First-principles data

Calculations on neutral antisite Ga on the Al sublattice (site 1 of 2) in monoclinic GaAl2N3 (C2/m) (48-atom host supercell, chemical potentials taken from the elemental phases) with SevenNet-0+D3(BJ) (machine-learned potential) yield an energy of formation of 2.54 eV. With DFT-PBEsol, we obtain for rhombohedral Pb3Sn2STe4 (R3m) a B0 of 48 GPa. Calculations on tetragonal Sc2SnO2 (I4/mmm) with SG4 yield an electronic density of states near the Fermi level (within about 0.2 eV) of 0.201 states/eV per atom. With PET-OMAD-S (machine-learned potential), we obtain for TiNbAl3Pt3 (Pmm2) a cell volume per atom of 15.3 A^3/atom. Calculations on a monoclinic Cs2Cd2SPo2(010) slab (C2/m) (7.1 Å thick film) with HISS yield a VBM depth below vacuum of 4.97 eV. Calculations on an orthorhombic FePd3Cu(100) slab (Cmcm) (3.9 Å thick film) with DFT-PBEsol yield a surface energy σ of 1.98 J/m^2. With DFT-r2SCAN, we obtain for a tetragonal Mg2AgGaSe4(100) slab (I-42m) (6.0 Å thick film) a VBM depth below vacuum of 6.00 eV. With DFT-PBEsol, we obtain for a tetragonal ScNi2Al2(100) slab (P4/nmm) (7.6 Å thick film) an E_vac − EF of 4.22 eV. With DFT-HSE06, we obtain for the (100) surface of LuAgTe2 (P-421m) (10.3 Å film) a calculated lowest direct bandgap of 1.404 eV. With HISS+SOC, we obtain for wolframite-type GaTaO4 (P2/c) a me* of 0.86 m_0. With DFT-HSE06, we obtain for the (11-20) surface of BaCeN2 (P63/mmc) (7.3 Å film) a mean nearest-neighbour distance of 2.293 Å, a film thickness t from the outermost nuclear positions of 6.316 Å and a shortest interatomic distance d_min of 2.144 Å. With PET-MAD-S 1.6 (machine-learned potential), we obtain for a tetragonal Sr4CaZn(101) slab (P4/mmm) (11.5 Å thick film) a surface energy σ of 0.53 J/m^2.